Task: estimate the DFT (r2SCAN) result for an O atom (bonded to 3 In and 1 Zn; 2.95 Å from the defect) at interstitial H (charge -1; as a hydroxyl; nearest metals Zn at 2.5 Å, Ga at 2.7 Å, In at 2.7 Å, Zn at 2.7 Å and In at 2.9 Å) in non-crystalline In–Ga–Zn oxide with [In]:[Ga]:[Zn] = 3:1:1 (remark: not checked against measurements; a learned potential made the glass; it may ionize in a larger cell; metals trap two of the electrons, and in HSE06 such forms are almost never as stable as charge +1; without the cell's charged background, about 0.2 eV higher per unit of positive charge; with the core hole its sign may differ).
Answer: initial-state ΔBE(O 1s) vs. the O mean in the defect-free film 0.20 eV and initial-state ΔBE(O 1s) vs. the same atom without the defect -0.19 eV